Calculated properties

## RuAl (Pm-3m), free-standing 1.9 nm thick (110) film, 9 atomic layers
PBEsol on rescaled r2SCAN geometries results
remark: this method missed its lab check on elements' work functions
work function Φ: 4.82 eV

## WSi2, step along [1-11] on the (110) surface, C11b structure, unreconstructed, one layer high, from the vicinal (2 1 -1) surface with terraces 5.9 Å wide, lowest-energy edge termination in PBEsol at midway chemical potentials, whose least coordinated atom is Si with 5 neighbours, stoichiometric
PBEsol results
remark: the same calculation in r2SCAN+rVV10 missed its lab check
step energy per repeat unit along the edge: 440 meV
step line energy: 97.3 meV/Å